Calculated properties

formula  system  method  remark  result
isolated system of one neutral xenon atom and one neutral cesium atom  lowest state found, referenced to the free atoms  scalar-relativistic ωB97M-V  not checked against measurements  energy relative to the separated atoms at R = 1.4 Å 96.30 eV; energy relative to the separated atoms at R = 1.5 Å 71.77 eV; energy relative to the separated atoms at R = 1.6 Å 54.43 eV; energy relative to the separated atoms at R = 1.8 Å 30.67 eV; energy relative to the separated atoms at R = 2 Å 17.23 eV; energy relative to the separated atoms at R = 2.2 Å 9.713 eV
isolated system of one neutral sulfur atom and one neutral xenon atom  lowest state found, referenced to the free atoms  scalar-relativistic r²SCAN  not checked against measurements  energy relative to the separated atoms at R = 3.25 Å -0.003 eV
isolated system of one neutral silicon atom and one neutral gallium atom  lowest state found, referenced to the free atoms  scalar-relativistic r²SCAN  not checked against measurements  energy relative to the separated atoms at R = 1.1 Å 42.15 eV; energy relative to the separated atoms at R = 1.2 Å 27.88 eV; energy relative to the separated atoms at R = 1.3 Å 18.28 eV; energy relative to the separated atoms at R = 1.4 Å 11.64 eV; energy relative to the separated atoms at R = 1.5 Å 7.009 eV; energy relative to the separated atoms at R = 1.6 Å 3.805 eV
isolated system of one neutral oxygen atom and one neutral copper atom  lowest state found, referenced to the free atoms  scalar-relativistic r²SCAN  not checked against measurements  energy relative to the separated atoms at R = 0.125 Å 11084.0 eV; energy relative to the separated atoms at R = 0.15 Å 7987.8 eV; energy relative to the separated atoms at R = 0.2 Å 4520.3 eV; energy relative to the separated atoms at R = 0.25 Å 2809.7 eV; energy relative to the separated atoms at R = 0.3 Å 1880.8 eV; energy relative to the separated atoms at R = 0.35 Å 1309.9 eV
isolated system of one neutral silicon atom and one neutral lanthanum atom  lowest state found, referenced to the free atoms  scalar-relativistic MP2  not checked against measurements  energy relative to the separated atoms at R = 0.6 Å 832.5 eV; energy relative to the separated atoms at R = 0.7 Å 501.5 eV; energy relative to the separated atoms at R = 0.8 Å 317.4 eV; energy relative to the separated atoms at R = 0.9 Å 213.7 eV; energy relative to the separated atoms at R = 1 Å 150.3 eV; energy relative to the separated atoms at R = 1.1 Å 105.0 eV
isolated system of one neutral sulfur atom and one neutral osmium atom  lowest state found, referenced to the free atoms  scalar-relativistic Hartree-Fock  not checked against measurements  energy relative to the separated atoms at R = 0.7 Å 550.8 eV; energy relative to the separated atoms at R = 0.8 Å 336.9 eV; energy relative to the separated atoms at R = 0.9 Å 207.5 eV
isolated system of one neutral yttrium atom and one neutral iridium atom  lowest state found, referenced to the free atoms  scalar-relativistic LDA  not checked against measurements; lacks spin-orbit coupling, which matters here  energy relative to the separated atoms at R = 1.1 Å 134.7 eV; energy relative to the separated atoms at R = 1.2 Å 80.07 eV; energy relative to the separated atoms at R = 1.3 Å 46.11 eV; energy relative to the separated atoms at R = 1.4 Å 24.77 eV; energy relative to the separated atoms at R = 1.5 Å 11.39 eV; energy relative to the separated atoms at R = 1.6 Å 3.094 eV
isolated system of one neutral zirconium atom and one neutral lanthanum atom  lowest state found, referenced to the free atoms  scalar-relativistic MP2  not checked against measurements  energy relative to the separated atoms at R = 1.4 Å 50.79 eV; energy relative to the separated atoms at R = 1.5 Å 32.44 eV; energy relative to the separated atoms at R = 1.6 Å 20.07 eV; energy relative to the separated atoms at R = 2 Å -0.238 eV; energy relative to the separated atoms at R = 2.2 Å -2.288 eV; energy relative to the separated atoms at R = 2.4 Å -2.511 eV
isolated system of one neutral manganese atom and one neutral platinum atom  lowest state found, referenced to the free atoms  scalar-relativistic ωB97M-V  not checked against measurements  energy relative to the separated atoms at R = 0.7 Å 727.1 eV; energy relative to the separated atoms at R = 0.8 Å 413.1 eV; energy relative to the separated atoms at R = 0.9 Å 243.1 eV
isolated system of one neutral gallium atom and one neutral iridium atom  lowest state found, referenced to the free atoms  scalar-relativistic ωB97M-V  not checked against measurements  energy relative to the separated atoms at R = 0.8 Å 473.3 eV; energy relative to the separated atoms at R = 0.9 Å 286.5 eV
an isolated pair of neutral Cr atoms  lowest electronic state found, relative to the separate atoms  scalar-relativistic LDA  not checked against measurements  energy relative to the separated atoms at R = 1.8 Å -2.828 eV
isolated system of one neutral gallium atom and one neutral mercury atom  lowest state found, referenced to the free atoms  scalar-relativistic MP2  not checked against measurements  energy relative to the separated atoms at R = 0.8 Å 527.1 eV; energy relative to the separated atoms at R = 0.9 Å 327.5 eV; energy relative to the separated atoms at R = 1 Å 207.7 eV; energy relative to the separated atoms at R = 1.1 Å 131.3 eV; energy relative to the separated atoms at R = 1.2 Å 83.47 eV; energy relative to the separated atoms at R = 1.3 Å 53.31 eV
isolated system of one neutral cobalt atom and one neutral palladium atom  lowest state found, referenced to the free atoms  scalar-relativistic CCSD(T)  not checked against measurements  energy relative to the separated atoms at R = 1.3 Å 28.45 eV; energy relative to the separated atoms at R = 1.4 Å 17.65 eV; energy relative to the separated atoms at R = 1.8 Å 0.791 eV; energy relative to the separated atoms at R = 2 Å -1.071 eV
isolated system of one neutral oxygen atom and one neutral zirconium atom  lowest state found, referenced to the free atoms  scalar-relativistic MP2  not checked against measurements  energy relative to the separated atoms at R = 0.8 Å 122.0 eV; energy relative to the separated atoms at R = 0.9 Å 67.14 eV; energy relative to the separated atoms at R = 1 Å 35.89 eV; energy relative to the separated atoms at R = 1.1 Å 17.72 eV; energy relative to the separated atoms at R = 1.2 Å 6.581 eV; energy relative to the separated atoms at R = 1.3 Å -0.429 eV
isolated system of one neutral hydrogen atom and one neutral helium atom  lowest state found, referenced to the free atoms  scalar-relativistic CCSD(T)  not checked against measurements  energy relative to the separated atoms at R = 0.05 Å 468.7 eV; energy relative to the separated atoms at R = 0.07 Å 306.8 eV; energy relative to the separated atoms at R = 0.1 Å 188.0 eV; energy relative to the separated atoms at R = 0.125 Å 134.5 eV; energy relative to the separated atoms at R = 0.15 Å 100.3 eV; energy relative to the separated atoms at R = 0.2 Å 60.39 eV
isolated system of one neutral lanthanum atom and one neutral thallium atom  lowest state found, referenced to the free atoms  scalar-relativistic PBE0  not checked against measurements; lacks spin-orbit coupling, which matters here  energy relative to the separated atoms at R = 1.2 Å 155.9 eV; energy relative to the separated atoms at R = 1.3 Å 104.7 eV; energy relative to the separated atoms at R = 1.4 Å 71.62 eV; energy relative to the separated atoms at R = 1.5 Å 49.51 eV; energy relative to the separated atoms at R = 1.6 Å 34.34 eV; energy relative to the separated atoms at R = 1.8 Å 16.26 eV
isolated system of one neutral lithium atom and one neutral titanium atom  lowest state found, referenced to the free atoms  scalar-relativistic MP2  not checked against measurements  energy relative to the separated atoms at R = 0.3 Å 688.2 eV; energy relative to the separated atoms at R = 0.35 Å 474.0 eV; energy relative to the separated atoms at R = 0.4 Å 336.6 eV; energy relative to the separated atoms at R = 0.45 Å 246.6 eV; energy relative to the separated atoms at R = 0.5 Å 186.1 eV; energy relative to the separated atoms at R = 0.6 Å 113.9 eV
isolated system of one neutral iron atom and one neutral rhenium atom  lowest state found, referenced to the free atoms  scalar-relativistic r²SCAN  not checked against measurements  energy relative to the separated atoms at R = 0.7 Å 696.4 eV; energy relative to the separated atoms at R = 0.8 Å 386.1 eV; energy relative to the separated atoms at R = 0.9 Å 220.5 eV
isolated system of one neutral platinum atom and one neutral bismuth atom  lowest state found, referenced to the free atoms  scalar-relativistic ωB97M-V  not checked against measurements; lacks spin-orbit coupling, which matters here  energy relative to the separated atoms at R = 1.2 Å 165.6 eV; energy relative to the separated atoms at R = 1.3 Å 107.7 eV; energy relative to the separated atoms at R = 1.4 Å 69.20 eV; energy relative to the separated atoms at R = 1.5 Å 43.89 eV; energy relative to the separated atoms at R = 1.6 Å 26.88 eV; energy relative to the separated atoms at R = 1.8 Å 8.513 eV
isolated system of one neutral fluorine atom and one neutral sodium atom  lowest state found, referenced to the free atoms  scalar-relativistic MP2  not checked against measurements  energy relative to the separated atoms at R = 0.1 Å 7567.7 eV; energy relative to the separated atoms at R = 0.15 Å 3916.3 eV; energy relative to the separated atoms at R = 0.2 Å 2367.7 eV; energy relative to the separated atoms at R = 0.25 Å 1549.9 eV; energy relative to the separated atoms at R = 0.3 Å 1047.6 eV; energy relative to the separated atoms at R = 0.35 Å 721.8 eV
isolated system of one neutral thallium atom and one neutral bismuth atom  lowest state found, referenced to the free atoms  scalar-relativistic ωB97M-V  not checked against measurements; lacks spin-orbit coupling, which matters here  energy relative to the separated atoms at R = 1.2 Å 182.4 eV; energy relative to the separated atoms at R = 1.3 Å 118.1 eV; energy relative to the separated atoms at R = 1.4 Å 76.94 eV; energy relative to the separated atoms at R = 1.5 Å 50.26 eV; energy relative to the separated atoms at R = 1.6 Å 32.81 eV; energy relative to the separated atoms at R = 1.8 Å 13.71 eV
an isolated pair of neutral Co and As atoms  lowest electronic state found, relative to the separate atoms  scalar-relativistic ωB97M-V  not checked against measurements  energy relative to the separated atoms at R = 2 Å -1.201 eV
isolated system of one neutral palladium atom and one neutral iodine atom  lowest state found, referenced to the free atoms  scalar-relativistic CCSD(T)  not checked against measurements  energy relative to the separated atoms at R = 1.6 Å 16.93 eV; energy relative to the separated atoms at R = 1.8 Å 5.189 eV; energy relative to the separated atoms at R = 2 Å 0.345 eV; energy relative to the separated atoms at R = 2.2 Å -1.494 eV
an isolated pair of neutral S and Te atoms  lowest electronic state found, relative to the separate atoms  scalar-relativistic Hartree-Fock  not checked against measurements; the basis may hold a barely bound electron too tightly  energy relative to the separated atoms at R = 0.4 Å 2811.0 eV
isolated system of one neutral gallium atom and one neutral selenium atom  lowest state found, referenced to the free atoms  scalar-relativistic LDA  not checked against measurements  energy relative to the separated atoms at R = 2 Å -3.933 eV
isolated system of one neutral titanium atom and one neutral thallium atom  lowest state found, referenced to the free atoms  scalar-relativistic LDA  not checked against measurements; lacks spin-orbit coupling, which matters here  energy relative to the separated atoms at R = 1 Å 176.9 eV; energy relative to the separated atoms at R = 1.1 Å 115.8 eV; energy relative to the separated atoms at R = 1.2 Å 76.92 eV; energy relative to the separated atoms at R = 1.3 Å 51.19 eV; energy relative to the separated atoms at R = 1.4 Å 34.09 eV; energy relative to the separated atoms at R = 1.5 Å 22.62 eV
single gas-phase pair of neutral K atoms  lowest state found, referenced to the free atoms  scalar-relativistic Hartree-Fock  not checked against measurements  energy relative to the separated atoms at R = 0.2 Å 7134.5 eV; energy relative to the separated atoms at R = 0.25 Å 4594.1 eV; energy relative to the separated atoms at R = 0.3 Å 3098.0 eV; energy relative to the separated atoms at R = 0.35 Å 2129.1 eV; energy relative to the separated atoms at R = 0.4 Å 1518.0 eV; energy relative to the separated atoms at R = 0.45 Å 1120.7 eV
an isolated pair of neutral Si and Te atoms  lowest electronic state found, relative to the separate atoms  scalar-relativistic ωB97M-V  not checked against measurements  energy relative to the separated atoms at R = 2 Å -3.588 eV
isolated system of one neutral boron atom and one neutral sodium atom  lowest state found, referenced to the free atoms  scalar-relativistic Hartree-Fock  not checked against measurements  energy relative to the separated atoms at R = 1.2 Å 9.678 eV; energy relative to the separated atoms at R = 1.3 Å 7.228 eV; energy relative to the separated atoms at R = 1.4 Å 5.339 eV; energy relative to the separated atoms at R = 1.5 Å 3.867 eV; energy relative to the separated atoms at R = 1.6 Å 2.733 eV; energy relative to the separated atoms at R = 1.8 Å 1.258 eV
isolated system of one neutral neon atom and one neutral cesium atom  lowest state found, referenced to the free atoms  scalar-relativistic Hartree-Fock  not checked against measurements  energy relative to the separated atoms at R = 3.25 Å 0.099 eV
an isolated pair of neutral Br and In atoms  lowest electronic state found, relative to the separate atoms  scalar-relativistic PBE0  not checked against measurements  energy relative to the separated atoms at R = 0.3 Å 10259.4 eV; energy relative to the separated atoms at R = 0.35 Å 6952.8 eV; energy relative to the separated atoms at R = 0.4 Å 4926.6 eV; energy relative to the separated atoms at R = 0.45 Å 3468.1 eV; energy relative to the separated atoms at R = 0.5 Å 2498.1 eV; energy relative to the separated atoms at R = 0.6 Å 1408.3 eV
isolated system of one neutral technetium atom and one neutral cadmium atom  lowest state found, referenced to the free atoms  scalar-relativistic r²SCAN  not checked against measurements; r2SCAN's free Tc atom has a configuration that isn't the lowest in CCSD(T)  energy relative to the separated atoms at R = 1.8 Å 8.265 eV; energy relative to the separated atoms at R = 2 Å 3.274 eV; energy relative to the separated atoms at R = 2.2 Å 0.974 eV; energy relative to the separated atoms at R = 2.4 Å -0.087 eV; energy relative to the separated atoms at R = 2.6 Å -0.466 eV